formula & symmetry & case & theory & band gap of the r2SCAN run from which G0W0 starts [eV] \\
\hline
MoBO3 & R-3c & start: r²SCAN & DFT (r²SCAN) & 1.86 \\
FeSbO4 & Cmmm & start: r²SCAN & DFT (r²SCAN) & 1.59 \\
Pd$_3$Ni$_5$O$_{12}$ & R3 & start: r²SCAN & DFT (r²SCAN) & 0.88 \\
RhCrF$_6$ & R$\bar{3}$ & start: r²SCAN & DFT (r²SCAN) & 1.79 \\
MoBO4 & I41/amd & start: r²SCAN & DFT (r²SCAN) & 0.82 \\